monoclinic RbReO3Cl in #11 by TM => net magnetization 0.07 μ_B/atom
trigonal V2Pt3S3Se7 in #156 by rev-vdW-DF2 => net magnetization 0.17 μ_B/atom
monoclinic ScVTa2O8 in #3 by HSE06 => net magnetization 0.17 μ_B/atom
Na2LiFeH6 in P-3m1, spins parallel by PBEsol => net magnetization 0.10 μ_B/atom
monoclinic Fe3Co2Ni in #12, at p = 9 GPa by AM05 => net magnetization 1.71 μ_B/atom
cubic ScIrCoGe in #216, at p = 10 GPa by r2SCAN => net magnetization 0.25 μ_B/atom
trigonal CaMgCo2Si2 in #164, at p = 9 GPa by TPSS => net magnetization 0.14 μ_B/atom
RbFeZn3F9 in P-6c2 by PBE+U => net magnetization 0.29 μ_B/atom